Within r²SCAN+U, francisite-type YCu<sub>3</sub>O<sub>2</sub>(SeO<sub>3</sub>)<sub>2</sub>Cl is found to have a formation energy per atom of -1.5 eV atom⁻¹.
Within r2SCAN, Ba<sub>3</sub>Sc<sub>4</sub>O<sub>9</sub> (R-3m) is found to have a theoretical E<sub>g</sub>^dir of 4.21 eV.
Within r2SCAN, Sc<sub>3</sub>ZrO (P4/mmm) is found to have a ρ of 4.26 g/cm^3, an energy above the convex hull of competing phases of 110 meV per atom, an atomization energy per atom of 5.30 eV atom⁻¹ and a total density of states (TDOS) at E<sub>F</sub> of 1.02 per eV per atom.
chalcopyrite GaAlAs<sub>2</sub> was studied in r²SCAN+rVV10, where its shear modulus of elasticity equals 46 GPa and its E equals 115 GPa.
Within PBEsol, Au3In (Pmmn) is found to have a bulk modulus B<sub>0</sub> of 142 GPa.
GeSi<sub>2</sub>O<sub>6</sub> (C2/c) was studied in r2SCAN, where its formation energy per atom equals -2.6 eV atom⁻¹.
The (21-30) surface of AuPb (P63/mmc) was studied in r2SCAN, where its E<sub>vac</sub> − E<sub>F</sub> equals 4.0 eV.
Mn<sub>3</sub>FeCo<sub>4</sub> (P4/mmm) was studied in r²SCAN+DMFT at 600 K with a fixed double counting, paramagnetic, from the conductivity under 0.5 eV, where its plasma energy from the DMFT conductivity integrated up to 0.5 eV equals 4.60 eV.
Within r2SCAN, Sc<sub>2</sub>GaGe (Amm2) is found to have a cell volume per atom of 19 Å^3/atom.
Within the RPA on formation and cohesion (on r²SCAN's orbitals), ScGe<sub>2</sub> (Cmcm) is found to have a random-phase-approximation (RPA) formation energy of -0.53 eV atom⁻¹ and an atomisation energy per atom within the random phase approximation (RPA) of 4.42 eV atom⁻¹.
AgCuZnSiTe4 (I-4) was studied in HSE06, where its theoretical E<sub>g</sub>^dir equals 1.01 eV, its ρ equals 5.65 g/cm^3 and its energy above the convex hull of competing phases equals 12 meV per atom.
Within r²SCAN+U, BiMnO3 (Pnma) is found to have a formation energy per atom of -1.7 eV atom⁻¹.
Nd2PbO (I-42d) (temperature: 300, grain: 20) was studied in r2SCAN, where its relative weight of four-phonon processes in the scattering of heat-conducting phonons at 300 K (r2SCAN Boltzmann transport) equals 11.0 % and its phonon mean-free-path at a normalised accumulated thermal conductivity of 0.5 at 300 K (Peierls–Boltzmann equation, r²SCAN) equals 3.6 nm.
KSbB2O6 (Cc) was studied in r2SCAN, where its ρ equals 3.75 g/cm^3, its energy above the convex hull of competing phases equals -7 meV per atom and its atomization energy per atom equals 5.50 eV atom⁻¹.
Within r2SCAN, the Cu<sub>3</sub>AsO<sub>4</sub>(112) surface (I-42m) is found to have an E<sub>surf</sub> of 0.1 J/m^2.
Within r2SCAN, the (11-20) surface of Sc3CuGa2 (P-3m1) is found to have an E<sub>surf</sub> of 1.3 J/m^2.